r2SCAN gives Rb3Au3Zn4 (P-3m1) a density of 6.22 g/cm³, a cohesive energy of 2.06 eV/atom and a states at Fermi level of 0.273 per eV per atom.
r2SCAN gives V2W3Si3C (P63/mcm) a density of 10.90 g/cm³, an energy above competing phases of 89 meV/atom, a cohesive energy of 6.41 eV/atom and a states at Fermi level of 0.43 per eV per atom.
r2SCAN+rVV10 gives monoclinic thallium copper tantalum telluride (TlCu2TaTe4) (C2, #5) a density of 7.12 g/cm³ and a cohesive energy of 3.91 eV/atom.
r2SCAN predicts that monoclinic Al3AgTl2Si3O12 (Cc, #9) has a density of 3.91 g/cm³, an energy above competing phases of 41 meV/atom and a cohesive energy of 5.76 eV/atom.
r2SCAN+rVV10 predicts that Ca4SbBr5 (C2/m) has a density of 3.48 g/cm³, an energy above competing phases of 15 meV/atom and a cohesive energy of 3.94 eV/atom.
r2SCAN+rVV10 predicts that orthorhombic germanium selenide (GeSe) (Cmcm, #63) has a density of 4.79 g/cm³, an energy above competing phases of 30 meV/atom, a cohesive energy of 3.59 eV/atom and a states at Fermi level of 0.07 per eV per atom. As measured, GeSe (Pnma) has a cohesive energy of 642 kJ/mol (heats of formation). As measured, GeSe (orthorhombic, Pnma) has a density of 5.52 g/cm³.
r2SCAN+U predicts that monoclinic barium yttrium cobalt oxide (Ba2YCoO5) (P21/c, #14) has a density of 5.59 g/cm³ and an energy above competing phases of 2 meV/atom.
r2SCAN gives triclinic magnesium niobium oxide (MgNb6O16) (P1, #1) a density of 5.06 g/cm³, an energy above competing phases of 72 meV/atom and a cohesive energy of 6.57 eV/atom.
optB86b-vdW gives orthorhombic Th2P3S (Pmma, #51) a density of 7.56 g/cm³, an energy above competing phases of -31 meV/atom and a states at Fermi level of 0.17 per eV per atom.
r2SCAN+rVV10 gives orthorhombic barium mercury selenide (Ba2HgSe3) (Pnma, #62) a density of 6.33 g/cm³, an energy above competing phases of -5 meV/atom and a cohesive energy of 3.92 eV/atom.
PBEsol gives VWTc2 (Fm-3m) a density of 12.60 g/cm³, an energy above competing phases of 12 meV/atom and a states at Fermi level of 0.88 per eV per atom.
r2SCAN gives orthorhombic hafnium tantalum phosphide (HfTaP2) (Imm2, #44) a density of 10.36 g/cm³, an energy above competing phases of 136 meV/atom, a cohesive energy of 6.37 eV/atom and a states at Fermi level of 0.52 per eV per atom.